Within DFT-PBE, Ga₃P₂As [I-4m2] (constrained to the In₃P₂As lattice) is found to have a shear modulus (Hill average) of 30.34 GPa, a Young's modulus (Hill average) of 58.06 GPa, an elastic constant C11 of 59.38 GPa, an elastic constant C12 of -5.29 GPa, an elastic constant C13 of -0.71 GPa and an elastic constant C33 of 55.00 GPa.
Within PET-OMAD-S (machine-learned potential), HfNb₃Si₂C₆ [P3m1] is found to have a shear modulus (Hill average) of 60.12 GPa, a Young's modulus (Hill average) of 163.1 GPa, an elastic constant C11 of 294.1 GPa, an elastic constant C12 of 128.1 GPa, an elastic constant C13 of 126.5 GPa and an elastic constant C33 of 355.4 GPa.